Computed values

With DD-PBE0 on HSE06 geometries, we obtain for $\mathrm{P_{Si}}$–$\mathrm{C_{N}}$ in disilicon dinitride oxide (Si$_{2}$N$_{2}$O) (space group Cmc2$_{1}$) (charge -1, spin 1/2, about C1 symmetry, nucleus: N with 2 Si at 1.68 to 1.70 Å and 1 P at 1.86 Å, 1.86 Å from the atom with the most spin) (remark: this charge is never the stable one) a ¹⁴N Fermi contact hyperfine constant of 82.6 MHz, a ¹⁴N dipolar HFCC A$_{dip}$ (A∥ = A$_{iso}$ + 2A_dip) of 8.93 MHz, a C$_{Q}$(¹⁴N) of -2.36 MHz and a Voronoi atomic spin population ρ of 0.199 electrons.
With DD-PBE0 on HSE06 geometries, we obtain for $\mathrm{Ca_{Al}}$–$\mathrm{C_{N}}$ in aluminum nitride (AlN) (charge -1, spin 1/2, about C3v symmetry, nucleus: N with 3 Al at 1.82 to 1.84 Å and 1 Ca at 2.19 Å, 3.59 Å from the atom with the most spin, mean of 3 alike) a ¹⁴N Fermi contact hyperfine constant of 0.44 MHz, a ¹⁴N dipolar HFCC A$_{dip}$ (A∥ = A$_{iso}$ + 2A_dip) of 0.31 MHz, a C$_{Q}$(¹⁴N) of -1.19 MHz and a Voronoi atomic spin population ρ of 0.004 electrons.
Calculations on $\mathrm{Zn_{Ga}}$–$\mathrm{Al_{Ga}}$ in gallium nitride (GaN) (charge 0, spin 1/2, about C1 symmetry, nucleus: N with 3 Ga at 1.95 Å and 1 Zn at 2.24 Å, with the most spin) with PBEsol on HSE06 geometries yield a ¹⁴N Fermi contact hyperfine constant of 9.70 MHz, a ¹⁴N dipolar HFCC A$_{dip}$ (A∥ = A$_{iso}$ + 2A_dip) of 13.2 MHz, a C$_{Q}$(¹⁴N) of 1.21 MHz and a Voronoi atomic spin population ρ of 0.281 electrons.
Calculations on $\mathrm{H_{i}}$–$\mathrm{Mg_{B}}$ in h-boron nitride (space group P6$_{3}$/mmc) (at the measured lattice, charge +1, spin 1/2, about C1 symmetry, nucleus: N with 3 B at 1.44 to 1.45 Å, 2.42 Å from the atom with the most spin) with DD-PBE0 on HSE06 geometries yield a ¹⁴N Fermi contact hyperfine constant of 6.34 MHz, a ¹⁴N dipolar HFCC A$_{dip}$ (A∥ = A$_{iso}$ + 2A_dip) of 2.40 MHz, a C$_{Q}$(¹⁴N) of 0.29 MHz and a Voronoi atomic spin population ρ of 0.039 electrons.
Calculations on $\mathrm{Si_{N}}$–$\mathrm{B_{Si}}$ in beta-silicon nitride (charge +1, spin 1/2, on the N site with 3 Si at a mean 1.73 Å, about C1 symmetry, nucleus: N with 1 B at 1.51 Å and 2 Si at 1.74 to 1.75 Å, 2.78 Å from the atom with the most spin) with DD-PBE0 on HSE06 geometries yield a ¹⁴N Fermi contact hyperfine constant of 27.1 MHz, a ¹⁴N dipolar HFCC A$_{dip}$ (A∥ = A$_{iso}$ + 2A_dip) of 6.34 MHz, a C$_{Q}$(¹⁴N) of -1.89 MHz and a Voronoi atomic spin population ρ of 0.123 electrons.